With r2SCAN with semicore states, we obtain for a Ga atom (bonded to 4 O at 1.79 to 1.89 Å) (the higher in coupling of 2 such) in amorphous Ga-Zn oxide (Ga:Zn = 5:1) (defect-free, quenched sample 8) (remark: such values missed their lab check; a learned potential made the glass) a quadrupole coupling C_Q of ⁷¹Ga of 15.0 MHz.

With HSE06 on r2SCAN geometries, we obtain for a Ga atom (bonded to 4 O; 3.09 Å from the defect) at an O vacancy (charge +2; the missing O was bonded to 1 In and 2 Ga; nearest metals Ga at 2.0 Å, Ga at 2.3 Å, In at 2.5 Å, Ga at 2.9 Å and Ga at 3.1 Å) in amorphous In-Ga oxide (In:Ga = 1:2) (remark: such values missed their lab check; a learned potential made the glass) a quadrupole coupling C_Q of ⁷¹Ga of -16.3 MHz.

With r2SCAN with semicore states, we obtain for a Ga atom (bonded to 4 O at 1.80 to 1.91 Å) in amorphous In-Ga oxide (In:Ga = 1:5) (defect-free, quenched sample 4) (remark: such values missed their lab check; a learned potential made the glass) a quadrupole coupling C_Q of ⁷¹Ga of -18.3 MHz.

Calculations on a Ga atom (bonded to 4 O; 3.18 Å from the defect) at interstitial H (charge -1; as H on metal; nearest metals Ga at 1.7 Å, Ga at 1.8 Å, Ga at 2.6 Å, Ga at 2.9 Å and Ga at 3.2 Å) in Ga2O3 (amorphous) with HSE06 on r2SCAN geometries (remark: such values missed their lab check; a learned potential made the glass; usually not the lowest form at this charge) yield a quadrupole coupling C_Q of ⁷¹Ga of -24.9 MHz.